Computed values

Calculations on Ag2ZnSnS4 (I-42m, no. 121) (at 6 GPa) with vdW-DF2 yield an average volume per atom of 23.1 Å^3/atom.
With TPSS, we obtain for BaZnGa2Ge (I-4m2) a density of states N(E) averaged over approximately E_F ± 0.2 eV of 0.298 states/eV per atom.
With SevenNet-l3i5 (machine-learned potential), we obtain for W2Ir3Ni3 (P-6m2) a VRH shear modulus G of 102.4 GPa, a Young's modulus (Voigt–Reuss–Hill average) of 276.8 GPa, an elastic stiffness coefficient c11 of 468.9 GPa, an elastic stiffness coefficient c12 of 241.3 GPa, an elastic stiffness coefficient c13 of 219.2 GPa and an elastic stiffness coefficient c33 of 512.1 GPa.
Calculations on Sr2CoZnO2Se2 (P3m1) with GGA-PBEsol yield an E_form of -1.61 eV per atom.
Calculations on Zr3Pt4Sb4 (I-42m) with GGA-PBEsol yield a hole conductivity effective mass (directional harmonic mean) of 0.483 m₀, a VRH shear modulus G of 51.75 GPa, a Young's modulus (Voigt–Reuss–Hill average) of 136.6 GPa, an elastic stiffness coefficient c11 of 183.5 GPa and an elastic stiffness coefficient c12 of 99.51 GPa.
Calculations on Sc4IrCoNi2 (R-3m, no. 166) with r2SCAN meta-GGA yield a density of states N(E) averaged over approximately E_F ± 0.2 eV of 0.595 states/eV per atom.
With DFT-LDA, we obtain for VCd3 (Pm-3m, no. 221) a theoretical band gap of 0.00 eV.
Calculations on K2Ga3 (I4/mmm) with HISS+SOC yield an average volume per atom of 27.8 Å^3/atom.
With r2SCAN+D3(BJ), we obtain for TaS2 (R-3m, no. 166) (uniaxially strained by +1% along [0001]) a cell length a of 3.362 angstrom, a lattice parameter c of 36.24 angstrom, a volumetric mass density of 6.885 g cm⁻³, an average distance from each atom to its closest neighbor of 2.465 angstrom, a d_min(S–first shell) of 2.465 angstrom and a longest S bond length in the first coordination shell of 2.466 angstrom. When unstrained TaS2 (delta, R-3m) is measured, a = 3.34, c = 35.94 Å. When unstrained TaS2 (hexagonal) is measured, the density is 6.86 g/cm³ (298 K).
With Stillinger-Weber (force field), we obtain for Cd6ZnS2Se5 (R3m, no. 160) ((0001) biaxial strain, ε = -3.6%) an E_strained − E_unstrained of 27.83 meV atom⁻¹ and an average in-plane stress (tensile positive) of -4.881 GPa.
With SCAN, we obtain for HfZr3Ti3Ga (P3m1, no. 156) a density of states N(E) averaged over approximately E_F ± 0.4 eV of 1.009 states/eV per atom.
With GGA-PBEsol, we obtain for SrPtS2O (Cmcm, no. 63) a lowest zone-center optical phonon frequency (negative if imaginary) of -133.6 cm⁻¹.
Calculations on K2MnF4 (Fmmm, no. 69) with GGA-PBEsol (remark: doubtful) yield a hole conductivity effective mass (directional harmonic mean) of 6.388 m₀.
Calculations on Mg2Co2Ga3 (C2/m, no. 12) with PET-OMat-S (machine-learned potential) yield an E_form of -0.22 eV per atom.
With GGA-PBEsol, we obtain for Cu2Cr3SbSe8 (R-3m) (spins parallel) an average volume per atom of 20.3 Å^3/atom.
With DFT-LDA, we obtain for SrAg2Sn2 (P4/nmm, no. 129) an E_form of -0.41 eV per atom.
Calculations on TaNbAsN (Cm) with GGA-PBEsol yield an average volume per atom of 13.8 Å^3/atom.
Calculations on ZrCrAl6 (P4/mmm, no. 123) with r2SCAN meta-GGA (remark: doubtful; without LO-TO splitting) yield a highest Γ-point phonon frequency of 363 cm⁻¹.
With MACE-MPA-0 (machine-learned potential), we obtain for NbMnPtAl (F-43m) (remark: doubtful: the cell is unstable against strain in DFT) an elastic stiffness coefficient c11 of 148.5 GPa, an elastic stiffness coefficient c12 of 154.0 GPa and an elastic stiffness coefficient c44 of 72.10 GPa.
Calculations on TiMo2S8 (C2/m) (on the lattice of ZrMo2S8) with rev-vdW-DF2 yield a density of states N(E) averaged over approximately E_F ± 0.4 eV of 0.373 states/eV per atom.
Calculations on NaBaLaBr6 (P3) with r2SCAN meta-GGA yield an average volume per atom of 30.8 Å^3/atom.
Calculations on PtAuSb2 (P-3m1, no. 164) with r2SCAN meta-GGA yield an average volume per atom of 22.5 Å^3/atom.
Calculations on MnPdP (Pmmn, no. 59) (AFM ↑↑↓↓) with HSE06 hybrid DFT yield a density of states N(E) averaged over approximately E_F ± 0.4 eV of 0.252 states/eV per atom and a maximum local spin moment of 2.977 Bohr magnetons.
Calculations on C8H4As2 (P21/c, no. 14) (at 4 GPa) with r2SCAN+D3(BJ) yield an effective mass of electrons of 0.57 m₀.